Computed values

amorphous GaZnO_x (Ga/Zn = 1/2), O atom (bonded to 1 Ga and 2 Zn; to 1 Ga and 3 Zn without the defect; 3.29 Å from the defect) at an O vacancy holding one H (charge +1; as H on metal; the missing O was bonded to 3 Ga; nearest metals Ga at 1.8 Å, Ga at 1.9 Å, Ga at 2.5 Å, Zn at 3.4 Å and Zn at 3.6 Å) / LAK on r2SCAN geometries (remark: such values missed their lab check; a learned potential made the glass; includes a lasting rearrangement of the glass) / ¹⁷O QCC (C_Q): 5.26 MHz
amorphous GaZnO_x (Ga/Zn = 2/1), O atom (bonded to 2 Ga and 2 Zn; 3.94 Å from the defect) at interstitial H (charge +1; as a hydroxyl; nearest metals Ga at 2.3 Å, Zn at 2.5 Å, Zn at 2.5 Å, Ga at 2.9 Å and Ga at 3.1 Å) / LAK on r2SCAN geometries (remark: such values missed their lab check; a learned potential made the glass) / ¹⁷O QCC (C_Q): -3.31 MHz
amorphous In-Zn oxide (In:Zn = 1:2), O atom (bonded to 2 In and 2 Zn; 2.81 Å from the defect) at an O vacancy (charge +2; the missing O was bonded to 3 Zn; nearest metals Zn at 2.1 Å, Zn at 2.2 Å, Zn at 2.8 Å, Zn at 2.8 Å and Zn at 3.2 Å) / r2SCAN meta-GGA (remark: such values missed their lab check; a learned potential made the glass) / ¹⁷O QCC (C_Q): 5.07 MHz / quadrupolar asymmetry: 0.77
amorphous GaZnO_x (Ga/Zn = 1/1), O atom (bonded to 2 Ga and 2 Zn; 3.21 Å from the defect) at an O vacancy (charge +2; the missing O was bonded to 1 Ga and 2 Zn; nearest metals Ga at 2.3 Å, Zn at 2.4 Å, Zn at 2.9 Å, Ga at 2.9 Å and Ga at 3.1 Å) / r2SCAN meta-GGA (remark: such values missed their lab check; a learned potential made the glass) / ¹⁷O QCC (C_Q): 3.37 MHz / quadrupolar asymmetry: 0.76
amorphous In-Ga oxide (In:Ga = 2:1), O atom (bonded to 1 In and 2 Ga at 1.83 to 2.15 Å), defect-free, quenched sample 8 / LAK on r2SCAN geometries (remark: such values missed their lab check; a learned potential made the glass) / ¹⁷O QCC (C_Q): 4.88 MHz
amorphous InZnO_x (In/Zn = 2/1), O atom (bonded to 4 In; 2.98 Å from the defect) at an O vacancy (charge 0; the missing O was bonded to 4 In; nearest metals In at 1.7 Å, In at 2.4 Å, In at 2.5 Å, In at 2.8 Å and Zn at 3.7 Å) / HSE06 on r2SCAN geometries (remark: such values missed their lab check; a learned potential made the glass; includes a lasting rearrangement of the glass) / ¹⁷O QCC (C_Q): 2.77 MHz
a-InGaZnO4 (cooling rate 270 K/ps), O atom (bonded to 2 In and 2 Zn; 3.06 Å from the defect) at an O vacancy with one H 2.7 Å away (charge -1; as H on metal; the missing O was bonded to 1 In, 1 Ga and 1 Zn; the metals nearest to the vacant site are In at 1.3 Å, Ga at 1.6 Å, Zn at 2.7 Å, In at 3.1 Å and Ga at 3.4 Å) / LAK on r2SCAN geometries (remark: such values missed their lab check; a learned potential made the glass; metals trap two of the electrons, and in HSE06 such forms are almost never as stable as charge +1; the sign means little, as η is near 1) / ¹⁷O QCC (C_Q): 1.84 MHz
amorphous phase of In-Ga-Zn-O with 2:1:1 cation stoichiometry, O atom (bonded to 2 Ga and 1 Zn; to 1 In, 2 Ga and 1 Zn without the defect; 1.56 Å from the defect) at an O vacancy (charge +2; the missing O was bonded to 1 In, 2 Ga and 1 Zn; nearest metals In at 1.9 Å, Ga at 2.2 Å, Zn at 2.2 Å, Ga at 2.3 Å and Zn at 2.9 Å) / HSE06 on r2SCAN geometries (remark: such values missed their lab check; a learned potential made the glass; the sign means little, as η is near 1) / ¹⁷O QCC (C_Q): 4.14 MHz
amorphous In-Ga-Zn oxide (In:Ga:Zn = 3:1:1), O atom (bonded to 2 In and 1 Zn; 1.93 Å from the defect) at an O vacancy holding two H (charge +2; as one H on metal and a hydroxyl; the missing O was bonded to 2 In and 1 Ga; nearest metals Ga at 1.7 Å, In at 2.3 Å, In at 2.9 Å, In at 3.3 Å and Zn at 3.4 Å) / LAK on r2SCAN geometries (remark: such values missed their lab check; a learned potential made the glass; includes a lasting rearrangement of the glass) / ¹⁷O QCC (C_Q): -4.57 MHz
amorphous phase of In-Ga-Zn-O with 2:1:3 cation stoichiometry, O atom (bonded to 1 In and 3 Zn at 1.93 to 2.12 Å), pristine, quenched model 6 / LAK on r2SCAN geometries (remark: such values missed their lab check; a learned potential made the glass) / ¹⁷O QCC (C_Q): 1.01 MHz
amorphous InGaO_x (In/Ga = 1/2), O atom (bonded to 1 In and 3 Ga; 3.41 Å from the defect) at interstitial H (charge +1; as a hydroxyl; nearest metals Ga at 2.2 Å, Ga at 2.4 Å, Ga at 2.7 Å, Ga at 2.7 Å and Ga at 2.8 Å) / LAK on r2SCAN geometries (remark: such values missed their lab check; a learned potential made the glass; includes a lasting rearrangement of the glass) / ¹⁷O QCC (C_Q): 2.84 MHz
amorphous phase of In-Ga-Zn-O with 1:3:6 cation stoichiometry, O atom (of a hydroxyl; neighbours Zn at 2.01 Å (which has 5 O), Ga at 2.06 Å (6 O); H at 0.967 Å; 0.97 Å from the defect) at interstitial H (charge -1; as a hydroxyl; nearest metals Zn at 2.5 Å, Ga at 2.5 Å, Zn at 2.5 Å, Ga at 2.7 Å and Zn at 3.0 Å) / r2SCAN meta-GGA (remark: such values missed their lab check; a learned potential made the glass; metals trap two of the electrons, and in HSE06 such forms are almost never as stable as charge +1; includes a lasting rearrangement of the glass) / ¹⁷O QCC (C_Q): -6.82 MHz / quadrupolar asymmetry: 0.81
amorphous Ga-Zn oxide (Ga:Zn = 1:5), O atom (bonded to 4 Zn; 2.86 Å from the defect) at an O vacancy with one H 2.3 Å away (charge -1; as H on metal; the missing O was bonded to 2 Ga and 1 Zn; the metals nearest to the vacant site are Ga at 1.6 Å, Ga at 1.8 Å, Zn at 2.5 Å, Zn at 2.9 Å and Zn at 3.3 Å) / r2SCAN meta-GGA (remark: such values missed their lab check; a learned potential made the glass; metals trap two of the electrons, and in HSE06 such forms are almost never as stable as charge +1; the sign means little, as η is near 1) / ¹⁷O QCC (C_Q): 1.27 MHz / quadrupolar asymmetry: 0.95
amorphous InGaO_x (In/Ga = 1/1), O atom (bonded to 2 In and 1 Ga; 3.80 Å from the defect) at an O vacancy (charge 0; the missing O was bonded to 2 In and 2 Ga; nearest metals Ga at 1.3 Å, In at 1.9 Å, In at 2.2 Å, Ga at 2.6 Å and Ga at 3.6 Å) / r2SCAN meta-GGA (remark: such values missed their lab check; a learned potential made the glass) / ¹⁷O QCC (C_Q): 3.42 MHz / quadrupolar asymmetry: 0.79
amorphous InGaO_x (In/Ga = 1/5), O atom (bonded to 3 Ga; 2.51 Å from the defect) at an O vacancy (charge 0; the missing O was bonded to 3 Ga; nearest metals Ga at 1.4 Å, Ga at 1.7 Å, Ga at 2.8 Å, Ga at 3.1 Å and Ga at 3.3 Å) / LAK on r2SCAN geometries (remark: such values missed their lab check; a learned potential made the glass; includes a lasting rearrangement of the glass) / ¹⁷O QCC (C_Q): 6.22 MHz
amorphous form of Ga2O3, O atom (bonded to 3 Ga; 3.38 Å from the defect) at an O vacancy holding one H (charge -1; as H on metal; the missing O was bonded to 3 Ga; nearest metals Ga at 1.7 Å, Ga at 1.7 Å, Ga at 2.0 Å, Ga at 3.3 Å and Ga at 3.3 Å) / LAK on r2SCAN geometries (remark: such values missed their lab check; a learned potential made the glass; metals trap two of the electrons) / ¹⁷O QCC (C_Q): 5.94 MHz
amorphous In-Ga oxide (In:Ga = 3:1), O atom (bonded to 1 In and 2 Ga; 2.49 Å from the defect) at an O vacancy (charge +2; the missing O was bonded to 2 In and 2 Ga; nearest metals Ga at 2.3 Å, In at 2.3 Å, Ga at 2.4 Å, In at 2.6 Å and Ga at 3.4 Å) / r2SCAN meta-GGA (remark: such values missed their lab check; a learned potential made the glass; includes a lasting rearrangement of the glass; the sign means little, as η is near 1) / ¹⁷O QCC (C_Q): -4.07 MHz / quadrupolar asymmetry: 0.92
amorphous phase of In-Ga-Zn-O with 1:2:1 cation stoichiometry, O atom (bonded to 1 In and 2 Ga; to 2 In and 2 Ga without the defect; 3.60 Å from the defect) at interstitial H (charge +1; as a hydroxyl; nearest metals Ga at 2.4 Å, Ga at 2.5 Å, Zn at 2.9 Å, In at 3.1 Å and Ga at 3.2 Å) / r2SCAN meta-GGA (remark: such values missed their lab check; a learned potential made the glass) / ¹⁷O QCC (C_Q): 3.64 MHz / quadrupolar asymmetry: 0.88
amorphous In-Ga-Zn oxide (In:Ga:Zn = 3:2:1), O atom (bonded to 1 In, 1 Ga and 2 Zn; 3.21 Å from the defect) at interstitial H (charge -1; as a hydroxyl; nearest metals Zn at 2.4 Å, Zn at 2.6 Å, Ga at 2.7 Å, In at 2.7 Å and In at 3.0 Å) / HSE06 on r2SCAN geometries (remark: such values missed their lab check; a learned potential made the glass; metals trap two of the electrons, and in HSE06 such forms are almost never as stable as charge +1; includes a lasting rearrangement of the glass) / ¹⁷O QCC (C_Q): -4.35 MHz
amorphous In-Ga-Zn oxide (In:Ga:Zn = 2:3:1), O atom (bonded to 1 In and 2 Ga; 2.21 Å from the defect) at an O vacancy (charge +2; the missing O was bonded to 1 In and 2 Ga; nearest metals Ga at 1.9 Å, Ga at 2.3 Å, In at 2.5 Å, In at 3.0 Å and Ga at 3.2 Å) / LAK on r2SCAN geometries (remark: such values missed their lab check; a learned potential made the glass) / ¹⁷O QCC (C_Q): 5.26 MHz
amorphous In-Ga-Zn oxide (In:Ga:Zn = 1:4:1), O atom (bonded to 3 Ga; 2.77 Å from the defect) at an O vacancy holding one H (charge -1; as H on metal; the missing O was bonded to 3 Ga; nearest metals Ga at 1.6 Å, Ga at 1.7 Å, Ga at 2.1 Å, Ga at 3.4 Å and Ga at 3.5 Å) / r2SCAN meta-GGA (remark: such values missed their lab check; a learned potential made the glass; metals trap two of the electrons, and in HSE06 such forms are almost never as stable as charge +1) / ¹⁷O QCC (C_Q): 5.21 MHz / quadrupolar asymmetry: 0.24
amorphous InZnO_x (In/Zn = 5/1), O atom (bonded to 3 In at 2.06 to 2.20 Å), pristine, quenched model 3 / r2SCAN with semicore states (remark: such values missed their lab check; a learned potential made the glass) / ¹⁷O QCC (C_Q): 3.95 MHz
amorphous phase of In-Ga-Zn-O with 4:1:1 cation stoichiometry, O atom (bonded to 4 In; 3.92 Å from the defect) (the lower in coupling of 2 such) at two interstitial H from a split H2 (charge 0; as one H on metal and a hydroxyl; the metals nearest to either H are In at 1.8 Å, In at 2.6 Å, In at 2.6 Å, In at 2.6 Å and In at 2.7 Å) / LAK on r2SCAN geometries (remark: such values missed their lab check; a learned potential made the glass) / ¹⁷O QCC (C_Q): 2.42 MHz
amorphous phase of In-Ga-Zn-O with 3:1:2 cation stoichiometry, O atom (bonded to 3 In and 1 Zn; 3.87 Å from the defect) at an O vacancy holding one H (charge +1; as H on metal; the missing O was bonded to 1 In and 2 Zn; nearest metals Zn at 1.9 Å, Zn at 2.0 Å, In at 2.1 Å, In at 3.3 Å and Ga at 3.4 Å) / LAK on r2SCAN geometries (remark: such values missed their lab check; a learned potential made the glass) / ¹⁷O QCC (C_Q): -2.61 MHz